Computed values

Ca$_{2}$In$_{2}$S$_{5}$ (space group P$\bar{3}$m1), n-type carriers by HSE06 + SOC → Seebeck coefficient at 600 K and a carrier concentration of 1e+18 cm⁻³ -413 uV/K, Seebeck coefficient at 600 K and a carrier concentration of 1e+19 cm⁻³ -223 uV/K, Seebeck coefficient at 600 K and a carrier concentration of 1e+20 cm⁻³ -71 uV/K
Bi2OF4 (space group C2/c), electrons by r2SCAN + SOC → Seebeck coefficient at 600 K and a carrier concentration of 1e+18 cm⁻³ -704 uV/K, Seebeck coefficient at 600 K and a carrier concentration of 1e+19 cm⁻³ -506 uV/K, Seebeck coefficient at 600 K and a carrier concentration of 1e+20 cm⁻³ -309 uV/K, Seebeck coefficient at 600 K and a carrier concentration of 1e+21 cm⁻³ -121 uV/K
yttrium tetraboride (YB$_{4}$) (space group P4/mbm), n-type carriers by HSE06 + SOC → Seebeck coefficient at 600 K and a carrier concentration of 1e+18 cm⁻³ 3 uV/K, Seebeck coefficient at 600 K and a carrier concentration of 1e+19 cm⁻³ 3 uV/K, Seebeck coefficient at 600 K and a carrier concentration of 1e+20 cm⁻³ 3 uV/K, Seebeck coefficient at 600 K and a carrier concentration of 1e+21 cm⁻³ -5 uV/K
CaMgSn (space group Pnma), valence-band holes by HSE06 + SOC → Seebeck coefficient at 600 K and a carrier concentration of 1e+18 cm⁻³ -41 uV/K, Seebeck coefficient at 600 K and a carrier concentration of 1e+19 cm⁻³ -34 uV/K, Seebeck coefficient at 600 K and a carrier concentration of 1e+20 cm⁻³ 39 uV/K, Seebeck coefficient at 600 K and a carrier concentration of 1e+21 cm⁻³ 45 uV/K
calcite-type aluminium orthoborate, valence-band holes by r2SCAN + SOC → Seebeck coefficient at 600 K and a carrier concentration of 1e+18 cm⁻³ 770 uV/K, Seebeck coefficient at 600 K and a carrier concentration of 1e+19 cm⁻³ 572 uV/K, Seebeck coefficient at 600 K and a carrier concentration of 1e+20 cm⁻³ 375 uV/K, Seebeck coefficient at 600 K and a carrier concentration of 1e+21 cm⁻³ 194 uV/K
BaSb2O6 (space group P-31m), electrons by HSE06 + SOC → Seebeck coefficient at 600 K and a carrier concentration of 1e+18 cm⁻³ -477 uV/K, Seebeck coefficient at 600 K and a carrier concentration of 1e+19 cm⁻³ -282 uV/K, Seebeck coefficient at 600 K and a carrier concentration of 1e+20 cm⁻³ -113 uV/K
calcium molybdenum oxide (CaMoO$_{4}$) (space group C2/m), n-type carriers by r2SCAN + SOC → Seebeck coefficient at 600 K and a carrier concentration of 1e+18 cm⁻³ -689 uV/K, Seebeck coefficient at 600 K and a carrier concentration of 1e+19 cm⁻³ -491 uV/K, Seebeck coefficient at 600 K and a carrier concentration of 1e+20 cm⁻³ -294 uV/K, Seebeck coefficient at 600 K and a carrier concentration of 1e+21 cm⁻³ -115 uV/K
yttrium oxyorthogermanate (Y$_{2}$GeO$_{5}$) (space group C2/c), n-type carriers by r2SCAN + SOC → Seebeck coefficient at 600 K and a carrier concentration of 1e+18 cm⁻³ -488 uV/K, Seebeck coefficient at 600 K and a carrier concentration of 1e+19 cm⁻³ -293 uV/K, Seebeck coefficient at 600 K and a carrier concentration of 1e+20 cm⁻³ -120 uV/K
ordered Bi$_{2}$Te$_{0.5}$S$_{2.5}$ (space group C2/m), n-type carriers by r2SCAN + SOC (remark: The undoped crystal's own electrons and holes change the coefficient by 10 μV/K or more up to 10¹⁸ per cm³ at 300 K, up to 10¹⁹ at 600 K and up to 10²⁰ at 900 K, and the second set's often at heavier doping and lower temperature too. Those values hang on the gap, and on giving electrons and holes the same relaxation time. r2SCAN usually makes a gap too narrow. HSE06 gives these bands a gap of 0.33 eV) → Seebeck coefficient at 600 K and a carrier concentration of 1e+18 cm⁻³ -153 uV/K, Seebeck coefficient at 600 K and a carrier concentration of 1e+19 cm⁻³ -207 uV/K, Seebeck coefficient at 600 K and a carrier concentration of 1e+20 cm⁻³ -119 uV/K, Seebeck coefficient at 600 K and a carrier concentration of 1e+21 cm⁻³ -48 uV/K
IrP3O9 (space group P-1), holes by HSE06 + SOC (remark: The holes are so heavy that they may hop rather than move in bands, which the calculation assumes) → Seebeck coefficient at 600 K and a carrier concentration of 1e+18 cm⁻³ 766 uV/K, Seebeck coefficient at 600 K and a carrier concentration of 1e+19 cm⁻³ 567 uV/K, Seebeck coefficient at 600 K and a carrier concentration of 1e+20 cm⁻³ 368 uV/K, Seebeck coefficient at 600 K and a carrier concentration of 1e+21 cm⁻³ 165 uV/K
olivine LiInGeO$_{4}$, n-type carriers by r2SCAN + SOC → Seebeck coefficient at 600 K and a carrier concentration of 1e+18 cm⁻³ -446 uV/K, Seebeck coefficient at 600 K and a carrier concentration of 1e+19 cm⁻³ -253 uV/K, Seebeck coefficient at 600 K and a carrier concentration of 1e+20 cm⁻³ -93 uV/K
silver tetrafluoroaurate (AgAuF$_{4}$) (space group I4/mcm), valence-band holes by r2SCAN + SOC (remark: The undoped crystal's own electrons and holes change the coefficient by 10 μV/K or more up to 10¹⁹ per cm³ at 900 K, and the second set's often at heavier doping and lower temperature too. Those values hang on the gap, and on giving electrons and holes the same relaxation time. r2SCAN usually makes a gap too narrow. HSE06 gives these bands a gap of 2.66 eV; The holes are so heavy that they may hop rather than move in bands, which the calculation assumes) → Seebeck coefficient at 600 K and a carrier concentration of 1e+18 cm⁻³ 826 uV/K, Seebeck coefficient at 600 K and a carrier concentration of 1e+19 cm⁻³ 628 uV/K, Seebeck coefficient at 600 K and a carrier concentration of 1e+20 cm⁻³ 430 uV/K, Seebeck coefficient at 600 K and a carrier concentration of 1e+21 cm⁻³ 233 uV/K